Simulation summary

formula & system & functional & remark & result \\
\hline
a-Si₃N₄ with 4.3 NH₂/nm² and 4.3 NH/nm² & etch step (*N)Si(OH)3 + H2O(g) + H2O(g) → *NH + H2O(g) + Si(OH)4(g) (H2O breaking the last Si-N back bond, with a second H2O as the proton's relay; once the site has reacted with 2 H2O), Si center with bond distances of 1.63, 1.64 and 1.64 Å to O and 1.71 Å to N before reaction, 1.71 Å bond cleaved, 1.16 nm² simulation cell & r²SCAN+rVV10 & one patch of a glass that a learned potential made; one site of one small amorphous model; the surface is metastable, as it has a lower form & Si-O distance at the transition state (a bond that the reaction forms) 2.11 Å; O-H distance at the transition state (a bond that the reaction forms) 1.39 Å; N-H distance at the transition state (a bond that the reaction forms) 1.15 Å; transition-state O-H bond length, shorter of the two bonds broken 1.07 Å; O-H distance at the TS (longer of the two bonds cleaved) 1.46 Å; silicon–nitrogen separation in the transition state for the bond that breaks 1.87 Å \\
bare alpha-quartz SiO₂ (0001) with bridging-oxygen (siloxane) termination & reaction SiH2(NEt2)2 → SiH2(NEt2)* + NEt2* (dissociative adsorption), lateral cell size 1.44 nm² & r²SCAN+rVV10 & the saddle may be that of another motion & TS bond length of the new Si-O bond 1.68 Å; TS bond length of the new N-Si bond 1.73 Å; saddle-point distance R(Si···N) of the bond broken in the reaction 3.81 Å; saddle-point distance R(O···Si) of the bond broken in the reaction 2.76 Å \\
Si(100)-(2×1), with one H on each dimer atom & reaction Si-H* + Si(OEt)4 → Si-OEt* + SiH(OEt)3 (ligand's swap with surface hydrogen), 1.18 nm² cell & r²SCAN+rVV10 & - & TS bond length of the new Si-O bond 1.77 Å; TS bond length of the new Si-H bond 1.59 Å; saddle-point distance R(Si···H) of the bond broken in the reaction 2.12 Å; saddle-point distance R(Si···O) of the bond broken in the reaction 1.87 Å \\